First-principles data

r2SCAN+U predicts that Ba4YPu3O12 (P-1) has an electron occupation of the 5p subshell per barium atom of 5.9, a barycentre of the filled part of the Ba 5p band referenced to the valence band edge Ev of -12.14 eV, an electron occupation of the 4d subshell per yttrium atom of 1.2, a barycentre of the filled part of the Y 4d band referenced to the valence band edge Ev of -3.17 eV, an electron occupation of the 6d subshell per plutonium atom of 1.5 and a barycentre of the filled part of the Pu 6d band referenced to the valence band edge Ev of -3.66 eV.

r2SCAN+U shifted to the HSE06 gap predicts that Mg6NiMnO8 (P4/mmm) has a photon energy hν at the 1 per micron onset of direct absorption of 3.60 eV, a theoretical blueshift of the absorption onset from the bandgap of 0.31 eV, a photon energy hν at the 10 per micron onset of direct absorption of 5.74 eV, a 589 nm absorption coefficient due to k-conserving transitions of 0.00 per μm and a theoretical maximum power conversion efficiency of a 0.5 μm thick solar cell from direct absorption of 0.6 %.

HSE gives PS2 (C2) a theoretical minimum direct energy gap of 3.06 eV and a theoretical band gap with SOC of 2.75 eV.

r²SCAN gives orthorhombic Y5Sn2Ge2 (Cmce) an yttrium 4d density of states at the Fermi energy per eV per yttrium atom of 0.37, a tin 5s density of states at the Fermi energy per eV per tin atom of 0.010, a tin 5p density of states at the Fermi energy per eV per tin atom of 0.43, a germanium 4s density of states at the Fermi energy per eV per germanium atom of 0.011 and a germanium 4p density of states at the Fermi energy per eV per germanium atom of 0.20.

r²SCAN gives monoclinic Ba2CaRe2N6 (C2/m) an electron occupation of the 5p subshell per barium atom of 6.0, a barycentre of the filled part of the Ba 5p band referenced to the valence band edge Ev of -11.68 eV, an electron occupation of the 5d subshell per rhenium atom of 4.7, a barycentre of the filled part of the Re 5d band referenced to the valence band edge Ev of -3.57 eV, an electron occupation of the 2p subshell per nitrogen atom of 4.2 and a barycentre of the filled part of the N 2p band referenced to the valence band edge Ev of -1.98 eV.

r2SCAN+rVV10 shifted to the HSE06 gap gives C8H8CuN6O4 (P21/c) a theoretical blueshift of the absorption onset from the bandgap of 0.30 eV, a photon energy hν at the 10 per micron onset of direct absorption of 3.38 eV, a 589 nm absorption coefficient due to k-conserving transitions of 0.00 per μm and a theoretical maximum power conversion efficiency of a 0.5 μm thick solar cell from direct absorption of 6.8 %.

r2SCAN+U+rVV10 gives trigonal CsCdCrCl6 (P312) an in-plane (ab) hole effective mass of 12 m0.

r²SCAN gives YTaRu2 (Fm-3m) an electron occupation of the 4d subshell per yttrium atom of 2.2, an occupied Y 4d band center relative to the Fermi level of -3.11 eV, an electron occupation of the 5d subshell per tantalum atom of 3.6, an occupied Ta 5d band center relative to the Fermi level of -2.97 eV, an electron occupation of the 4d subshell per ruthenium atom of 7.4 and an occupied Ru 4d band center relative to the Fermi level of -2.81 eV.